DFT results

compound  system  method  remark  binding energy of the O 1s photoemission line (zero at the Fermi level, calibrated using one measured line) [eV]
bare Al(111)  O atom (bonded to 3 Al of the surface) of adsorbed atomic O, coverage 0.91 per nm²  RPBE ΔSCF on r²SCAN+rVV10 geometries  its lab check passed, but had no case like this  530.84